Calculated properties

PBEsol run on ZnHgGe2P3As in P1 finished: K_0 = 76 GPa
PBEsol run on Mn4IrPt3Sn4 in No. 215 finished: K_0 = 124 GPa
MACE-MPA-0 (machine-learned potential) run on NbFe3Ga2 in No. 164 finished: K_0 = 172 GPa
PBEsol run on CoPdNi3 in Cm finished: K_0 = 222 GPa
MACE-MPA-0 (machine-learned potential) run on InAlB4N6 in No. 156 finished: K_0 = 237 GPa
r2SCAN run on NiPd3Au3In2 in Cm finished: K_0 = 153 GPa
PET-MAD-S 1.6 (machine-learned potential) run on ordered ZnSe0.25Te0.75 in No. 156 finished: K_0 = 50 GPa
PET-OMat-S (machine-learned potential) run on KRb3Li4Te4 in No. 107 finished: K_0 = 18 GPa
PET-OMat-S (machine-learned potential) run on Sc2HfPd3Ge3 in Amm2 finished: K_0 = 126 GPa
MACE-MPA-0 (machine-learned potential) run on Mn4CoPd2Ni in No. 139 finished: K_0 = 163 GPa
PET-OMat-S (machine-learned potential) run on LaPt2Ge in No. 63 finished: K_0 = 112 GPa
PET-OMAD-S (machine-learned potential) run on La2AgGa2 in No. 127 finished: K_0 = 64 GPa
r2SCAN run on Zn3Al4Ga in No. 166 finished: K_0 = 85 GPa
r2SCAN run on Hf3ZnO in No. 63 finished: K_0 = 161 GPa
PBEsol run on Co3Ni2Ag3 in No. 65 finished: K_0 = 175 GPa
PBEsol run on Zr3NiCu2Al3 in No. 189 finished: K_0 = 138 GPa
PBEsol run on CaMgAgGa in No. 216 finished: K_0 = 52 GPa
PET-OMAD-S+D3(BJ) (machine-learned potential) run on Ag4Cd2SiGeS8 in Pm finished: K_0 = 67 GPa
SevenNet-0 (machine-learned potential) run on Rb2PdO2 in No. 71 finished: K_0 = 43 GPa
MACE-MPA-0 (machine-learned potential) run on In2Hf2O7 in No. 12 (remark: doubtful: the cell is unstable against strain in DFT) finished: K_0 = 101 GPa
PBEsol run on NiAgIn2 in No. 44 finished: K_0 = 89 GPa
r2SCAN run on Sr4PoS3 in No. 221 finished: K_0 = 44 GPa
r2SCAN run on LiZn2GaSe4 in No. 121 finished: K_0 = 53 GPa
PBEsol run on ScNb2Rh9 in No. 123 finished: K_0 = 253 GPa